Simulation summary

CO(g) + e⁻ → C⁻(g) + O(g) by PBE0-D3(BJ)//ωB97X-D3(BJ) (remark: not checked against measurements) → thermochemical threshold Eth(0 K) 9.51 eV
amorphous Al₂O₃ with 7.2 OH/nm², MoCl5 adsorbed on a full inhibitor layer of benzenethiol (bound by PhSH + OH* → C6H5S* + H2O; 2.7 per nm²), less one molecule per cell,, 10 Pa gas pressure, 1.11 nm² cell by transition-state theory on rev-vdW-DF2//r2SCAN+rVV10 (remark: not checked against measurements; one patch of a glass that a learned potential made; the slab has a lower form; with estimated vibrations) → log10 of the equilibrium site occupancy (fraction of sites) by the intact molecule at 400 °C, neglecting reactions -4.5
reaction MoI4* + Si* → MoI3* + SiI* on Si-terminated hexagonal MoSi2(10-11) by r2SCAN+rVV10//rev-vdW-DF2 (remark: the same calculation in rev-vdW-DF2 missed its lab check; the surface itself rearranges; a lower path, on which other bonds change too, may exist) → ETS − EIS, with the reactants adsorbed separately as the initial state 0.95 eV
gaseous NH⁺, doublet, cation of: imidogen by ωB97X-D3(BJ) (remark: a ground state's spin is unsure) → Hirshfeld charge on N 0.69 e, Hirshfeld charge on H 0.31 e, Hirshfeld spin population ρ_spin(N) 0.97, Hirshfeld spin population ρ_spin(H) 0.03
dissociation step I2* → 2I* on the silicon-terminated (011) surface of PtSi (indexed with b < a < c) by RPBE//rev-vdW-DF2 (remark: no saddle, as the path falls straight to the products; a reactant or product has no intact minimum) → E_max of the proposed path vs. gas-phase reactant -1.65 eV
amorphous In-Ga-Zn oxide (In:Ga:Zn = 4:1:1), O atom (of a hydroxyl; neighbours In at 2.12 Å (which has 6 O), In at 2.20 Å (6 O), In at 2.38 Å (6 O); H at 0.984 Å; 0.98 Å from the defect) at interstitial H (charge +1; as a hydroxyl; nearest metals In at 2.7 Å, In at 2.7 Å, In at 2.8 Å, In at 3.0 Å and In at 3.1 Å) by r2SCAN ΔSCF (remark: a learned potential made the glass; the structure isn't a minimum in HSE06; includes a lasting rearrangement of the glass; without the cell's charged background, about 0.2 eV higher per unit of positive charge) → O 1s core-level binding energy shift relative to the O average in the defect-free film 1.44 eV
Ti(N(CH3)2)2(HCl)(NH2) adsorbed on N/Ti-terminated TiN(100) by r2SCAN+rVV10//rev-vdW-DF2 (remark: the same calculation in rev-vdW-DF2 missed its lab check; some starts fell apart, so it may be short-lived) → ΔEf (vs. Ti(s), CH₄(g), NH₃(g), HCl(g), H₂(g)) -0.04 eV
amorphous HfO₂ with 6.7 OH/nm², reaction O-H* + HfCp(NMe2)3 → O-Hf(C5H5)(NMe2)2* + HNMe2 (HfCp(NMe2)3 = (cyclopentadienyl)tris(dimethylamido)hafnium) at a full inhibitor layer of trichloro(propyl)silane (bound by Si(nPr)Cl3 + H* → SiC3H7Cl2* + HCl; 2.5 per nm²), surface cell area 1.19 nm² by optB88-vdW//r2SCAN+rVV10 (remark: not checked against measurements; a spectator ligand has slipped on or left its metal; one patch of a glass that a learned potential made) → E(adsorbed products) − E(separated reactants) 0.88 eV